With binary-encounter-Bethe (BEB) theory on Hartree-Fock orbitals with an ωB97M-V threshold, we obtain for gaseous Mn(O2CH) (name: (formato)manganese) (remark: not checked against measurements; Hartree-Fock's electronic state may differ from DFT's) a Maxwellian electron-impact ionization rate coefficient at T_e = 2 eV of 5.3e-16 m³/s, a Maxwellian electron-impact ionization rate coefficient at T_e = 3 eV of 2.7e-15 m³/s, a Maxwellian electron-impact ionization rate coefficient at T_e = 5 eV of 1.2e-14 m³/s and a Maxwellian electron-impact ionization rate coefficient at T_e = 10 eV of 5.4e-14 m³/s. Calculations on gaseous TeOBr (name: bromooxotellurium) with binary-encounter-Bethe (BEB) theory on Hartree-Fock orbitals with an ωB97M-V threshold (remark: not checked against measurements) yield a Maxwellian electron-impact ionization rate coefficient at T_e = 2 eV of 3.2e-16 m³/s, a Maxwellian electron-impact ionization rate coefficient at T_e = 3 eV of 2.5e-15 m³/s, a Maxwellian electron-impact ionization rate coefficient at T_e = 5 eV of 1.5e-14 m³/s and a Maxwellian electron-impact ionization rate coefficient at T_e = 10 eV of 7.3e-14 m³/s. With binary-encounter-Bethe (BEB) theory on Hartree-Fock orbitals with an ωB97M-V threshold, we obtain for gaseous AlMeI (name: iodo(methyl)aluminium) (remark: not checked against measurements) a Maxwellian electron-impact ionization rate coefficient at T_e = 2 eV of 9.1e-16 m³/s, a Maxwellian electron-impact ionization rate coefficient at T_e = 3 eV of 5.4e-15 m³/s, a Maxwellian electron-impact ionization rate coefficient at T_e = 5 eV of 2.7e-14 m³/s and a Maxwellian electron-impact ionization rate coefficient at T_e = 10 eV of 1.1e-13 m³/s. With binary-encounter-Bethe (BEB) theory on Hartree-Fock orbitals with an ωB97M-V threshold, we obtain for gaseous WOS2 (name: oxodisulfidotungsten) (remark: not checked against measurements; Hartree-Fock's electronic state may differ from DFT's) a Maxwellian electron-impact ionization rate coefficient at T_e = 2 eV of 4.4e-16 m³/s, a Maxwellian electron-impact ionization rate coefficient at T_e = 3 eV of 3.4e-15 m³/s, a Maxwellian electron-impact ionization rate coefficient at T_e = 5 eV of 2.1e-14 m³/s and a Maxwellian electron-impact ionization rate coefficient at T_e = 10 eV of 9.9e-14 m³/s. With binary-encounter-Bethe (BEB) theory on Hartree-Fock orbitals with an ωB97M-V threshold, we obtain for gaseous Si2H6 (name: disilane) (remark: not checked against measurements) a Maxwellian electron-impact ionization rate coefficient at T_e = 2 eV of 1.9e-16 m³/s, a Maxwellian electron-impact ionization rate coefficient at T_e = 3 eV of 1.8e-15 m³/s, a Maxwellian electron-impact ionization rate coefficient at T_e = 5 eV of 1.3e-14 m³/s and a Maxwellian electron-impact ionization rate coefficient at T_e = 10 eV of 6.8e-14 m³/s. With binary-encounter-Bethe (BEB) theory on Hartree-Fock orbitals with an ωB97M-V threshold, we obtain for gaseous SnHMe2 (name: hydridodimethyltin) (remark: not checked against measurements) a Maxwellian electron-impact ionization rate coefficient at T_e = 2 eV of 6.7e-16 m³/s, a Maxwellian electron-impact ionization rate coefficient at T_e = 3 eV of 3.8e-15 m³/s, a Maxwellian electron-impact ionization rate coefficient at T_e = 5 eV of 2e-14 m³/s and a Maxwellian electron-impact ionization rate coefficient at T_e = 10 eV of 8.8e-14 m³/s. With binary-encounter-Bethe (BEB) theory on Hartree-Fock orbitals with an ωB97M-V threshold, we obtain for gaseous GeMe2(OMe) (name: methoxodimethylgermanium) (remark: not checked against measurements) a Maxwellian electron-impact ionization rate coefficient at T_e = 2 eV of 5.3e-16 m³/s, a Maxwellian electron-impact ionization rate coefficient at T_e = 3 eV of 3.2e-15 m³/s, a Maxwellian electron-impact ionization rate coefficient at T_e = 5 eV of 1.8e-14 m³/s and a Maxwellian electron-impact ionization rate coefficient at T_e = 10 eV of 9.3e-14 m³/s. Calculations on gaseous Lu(OH)2 (name: dihydroxolutetium) with binary-encounter-Bethe (BEB) theory on Hartree-Fock orbitals with an ωB97M-V threshold (remark: not checked against measurements; Hartree-Fock's electronic state may differ from DFT's) yield a Maxwellian electron-impact ionization rate coefficient at T_e = 2 eV of 1.3e-15 m³/s, a Maxwellian electron-impact ionization rate coefficient at T_e = 3 eV of 5.1e-15 m³/s, a Maxwellian electron-impact ionization rate coefficient at T_e = 5 eV of 1.9e-14 m³/s and a Maxwellian electron-impact ionization rate coefficient at T_e = 10 eV of 6.8e-14 m³/s.